Calculations on Ni interstitial at the As-core Lomer dislocation in GaAs (space group No. 216) (Burgers vector 1/2⟨110⟩, line along ⟨110⟩, glide plane (001), core structure: 5/7 ring, one defect per 16.0 Å of line) with r2SCAN (remark: the crystal between the cell's cores is strongly sheared) yield a distance from Ni to its nearest atom (in the bulk, charge 0) of 2.39 Å, a Löwdin charge of Ni (in the bulk, charge 0) of 0.48 e and a relaxation volume (in the bulk, charge 0) of 7.4 Å³.